{"formula": "BiMgO3", "sg": "R-3", "case": "(11-20) surface plane, 11.1 Å thick layer", "xc": "DFT-r2SCAN", "electron affinity [eV]": 4.66}
{"formula": "LaLi2NaP2", "sg": "P-3m1", "case": "(11-20) surface plane, 6.4 Å thick layer", "xc": "DFT-PBEsol", "electron affinity [eV]": 2.98}